Calculated properties

HSE06@PBE predicts that I substituting for Br (3-fold site) in orthorhombic BaBr2 [Pnma] (1 in 16) has a calculated maximum bandgap in the neighbourhood of the Fermi energy of 5.095 eV and a calculated energy of the lowest unoccupied state relative to the highest occupied state of 5.095 eV. DFT (PBEsol) gives the (100) surface of Co2ZrSi2 [I4/mmm] (7.4 Å thick film) a surface energy of 2.89 J/m². HSEsol gives a sheet of WSSe [R3m] (1 layer) (remark: doubtful) an E_vac − E_VBM of 5.48 eV. DFT (PBEsol) predicts that In-site Pb in In2GaAlSb4 [Pmm2] (1 in every 8 substituted) (remark: doubtful) has a substitutional energy of 0.76 eV. HSEsol gives Zn2InGa3Te8 [C2] (remark: doubtful: it includes the strain energy of another functional's geometry) a ΔH_mix relative to ZnIn2Te4 (I-4) and ZnGa2Te4 (I-4) of 4.414 meV per atom. PBE+D4 gives the (110) surface of CaSO4 [F-43m] (6.0 Å thick film) an electron affinity (EA) of 2.31 eV. PET-MAD-S 1.6 (machine-learned potential) gives HfTiSi4 [Amm2] (remark: without LO-TO splitting) a maximum zone-center phonon frequency (no LO-TO splitting) of 459 1/cm. DFT (r2SCAN) predicts that Ag-site Li in L11 PtAg [R-3m] (6.25% Li doping) has a lattice parameter a of 2.791 Å, a unit-cell parameter c of 14.16 Å, a ⟨d⟩ from the doped site to its 12 NNs of 2.791 Å and a volume change per atom of -0.810 %.